Computed values

SCAN+rVV10 predicts that tetragonal Ag12InSn2 intermetallic (space group I4/m, tetragonal) (remark: doubtful: it includes the strain energy of another functional's geometry) has an energy of mixing from Ag4In and Ag4Sn in the I4/m structure of -1.734 meV/atom.